We ran r2SCAN on Y₇InN₇ [No. 123] and found that its density ρ is 5.95 g/cm3, its energy relative to the most stable decomposition products is 24 meV per atom, its crystal binding energy relative to isolated atoms is 6.12 eV atom⁻¹ and its D(E_F) is 0.05 per eV per atom.
We ran PBEsol on Hf₂NiAl₃ [No. 166] and found that its density ρ is 8.65 g/cm3, its energy relative to the most stable decomposition products is 19 meV per atom and its D(E_F) is 0.77 per eV per atom.
When BAs₃N [No. 1] is calculated with r2SCAN, the density ρ is 3.65 g/cm3, the energy relative to the most stable decomposition products is 32 meV per atom and the crystal binding energy relative to isolated atoms is 4.44 eV atom⁻¹.
We ran r²SCAN+rVV10 on Sr₅Bi₂Te₂ [No. 14] and found that its density ρ is 5.50 g/cm3 and its crystal binding energy relative to isolated atoms is 3.73 eV atom⁻¹.
We ran r²SCAN+D4 on Fr3SbTe3 [C2/c] and found that its density ρ is 5.67 g/cm3 and its energy relative to the most stable decomposition products is -59 meV per atom.
When Nb3Se2S4 [P42/n] is calculated with r2SCAN, the density ρ is 4.85 g/cm3, the energy relative to the most stable decomposition products is 181 meV per atom, the crystal binding energy relative to isolated atoms is 4.98 eV atom⁻¹ and the D(E_F) is 0.37 per eV per atom.
We ran r²SCAN+rVV10 on Al2Ge5O13 [P-1] and found that its density ρ is 5.73 g/cm3, its energy relative to the most stable decomposition products is 28 meV per atom and its crystal binding energy relative to isolated atoms is 5.48 eV atom⁻¹.
We ran r2SCAN on YHfF₇ [No. 4] and found that its density ρ is 4.82 g/cm3, its energy relative to the most stable decomposition products is 14 meV per atom and its crystal binding energy relative to isolated atoms is 6.09 eV atom⁻¹.
When Bi₂AlIrO₆ [No. 148] (treated as non-magnetic) is calculated with r2SCAN, the density ρ is 10.38 g/cm3 and the crystal binding energy relative to isolated atoms is 4.79 eV atom⁻¹.
We ran PBEsol on Mg2Zr [P-3m1] and found that its density ρ is 3.44 g/cm3, its energy relative to the most stable decomposition products is 35 meV per atom and its D(E_F) is 0.68 per eV per atom.
We ran r²SCAN+rVV10 on Cs₂KLi₂SiSe₂ [No. 111] and found that its density ρ is 3.56 g/cm3, its energy relative to the most stable decomposition products is 43 meV per atom and its crystal binding energy relative to isolated atoms is 3.06 eV atom⁻¹.
We ran r²SCAN+rVV10 on PbCd₇Be₈Te₁₆ [No. 81] and found that its density ρ is 5.70 g/cm3, its energy relative to the most stable decomposition products is 55 meV per atom and its crystal binding energy relative to isolated atoms is 3.04 eV atom⁻¹.
We ran r2SCAN on Ge₂Si [No. 63] and found that its density ρ is 4.39 g/cm3, its energy relative to the most stable decomposition products is 20 meV per atom and its crystal binding energy relative to isolated atoms is 4.12 eV atom⁻¹.
When warwickite MgScO(BO₃) is calculated with r²SCAN+rVV10, the density ρ is 3.39 g/cm3, the energy relative to the most stable decomposition products is -11 meV per atom and the crystal binding energy relative to isolated atoms is 6.64 eV atom⁻¹. Experimentally, MgScO(BO3) (Pnma) has a density of 3.325 g/cm³ (warwickite, X-ray diffraction).
We ran r²SCAN+rVV10 on Ta2Sb [P4/nmm] and found that its density ρ is 12.78 g/cm3, its energy relative to the most stable decomposition products is 81 meV per atom, its crystal binding energy relative to isolated atoms is 6.61 eV atom⁻¹ and its D(E_F) is 0.40 per eV per atom.
We ran PBEsol on Ni2CuGa [I4/mmm] and found that its density ρ is 9.26 g/cm3 and its D(E_F) is 0.32 per eV per atom.
We ran r2SCAN on VW₂ReO₁₂ [No. 2] and found that its density ρ is 6.44 g/cm3, its energy relative to the most stable decomposition products is 14 meV per atom and its crystal binding energy relative to isolated atoms is 6.04 eV atom⁻¹.
We ran r²SCAN+U on Ba2NiIrO6 [P-6m2] and found that its density ρ is 7.35 g/cm3 and its energy relative to the most stable decomposition products is 86 meV per atom.
When Sr₃AlO₄F [No. 140] is calculated with r2SCAN, the density ρ is 4.87 g/cm3, the energy relative to the most stable decomposition products is -20 meV per atom and the crystal binding energy relative to isolated atoms is 5.70 eV atom⁻¹.
When Ti₂₃N₃₀ [No. 12] is calculated with r2SCAN, the density ρ is 4.53 g/cm3, the energy relative to the most stable decomposition products is 64 meV per atom, the crystal binding energy relative to isolated atoms is 6.41 eV atom⁻¹ and the D(E_F) is 0.15 per eV per atom.
We ran r²SCAN+U on Ca7BeMn8Te8O48 [P1] and found that its density ρ is 4.79 g/cm3 and its energy relative to the most stable decomposition products is 46 meV per atom.
We ran r2SCAN on Sc₅AlN₆ [No. 12] and found that its density ρ is 4.26 g/cm3, its energy relative to the most stable decomposition products is 103 meV per atom and its crystal binding energy relative to isolated atoms is 6.36 eV atom⁻¹.
When LaAcN₂ [No. 166] is calculated with r²SCAN+rVV10, the density ρ is 8.30 g/cm3, the energy relative to the most stable decomposition products is 18 meV per atom and the crystal binding energy relative to isolated atoms is 5.87 eV atom⁻¹.
We ran r²SCAN+U on Ti₄W₆O₂₅ [No. 65] and found that its density ρ is 6.23 g/cm3, its energy relative to the most stable decomposition products is 14 meV per atom and its D(E_F) is 0.08 per eV per atom.
When Nb4O7 [P-1] is calculated with r2SCAN, the density ρ is 5.04 g/cm3, the energy relative to the most stable decomposition products is 90 meV per atom and the crystal binding energy relative to isolated atoms is 6.76 eV atom⁻¹.
When IrPt4Cu9Ga2 [Cmmm] is calculated with r²SCAN+rVV10, the density ρ is 13.58 g/cm3, the energy relative to the most stable decomposition products is 74 meV per atom, the crystal binding energy relative to isolated atoms is 4.92 eV atom⁻¹ and the D(E_F) is 0.33 per eV per atom.
We ran r2SCAN on Y₅Sn₃ [No. 193] and found that its density ρ is 5.80 g/cm3, its energy relative to the most stable decomposition products is -84 meV per atom, its crystal binding energy relative to isolated atoms is 4.66 eV atom⁻¹ and its D(E_F) is 0.51 per eV per atom.
When BiAlGeO6 [P312] is calculated with r²SCAN+rVV10, the density ρ is 7.26 g/cm3, the energy relative to the most stable decomposition products is 45 meV per atom and the crystal binding energy relative to isolated atoms is 4.98 eV atom⁻¹.
We ran r2SCAN on K₅Mo₃O₁₁(OH) [No. 2] and found that its density ρ is 3.16 g/cm3, its energy relative to the most stable decomposition products is 29 meV per atom and its crystal binding energy relative to isolated atoms is 4.90 eV atom⁻¹.
We ran r2SCAN on Sr3Ni2In3 [C2/m] and found that its density ρ is 5.54 g/cm3, its energy relative to the most stable decomposition products is 41 meV per atom, its crystal binding energy relative to isolated atoms is 3.12 eV atom⁻¹ and its D(E_F) is 0.48 per eV per atom.
We ran r2SCAN on Ba₁₂SrO₆(O₂)₇ [No. 107] and found that its density ρ is 5.70 g/cm3, its energy relative to the most stable decomposition products is 12 meV per atom and its crystal binding energy relative to isolated atoms is 4.85 eV atom⁻¹.
When La₃Pt₃Bi₄ [No. 220] is calculated with r²SCAN+rVV10, the density ρ is 11.60 g/cm3, the energy relative to the most stable decomposition products is 9 meV per atom, the crystal binding energy relative to isolated atoms is 5.15 eV atom⁻¹ and the D(E_F) is 0.76 per eV per atom.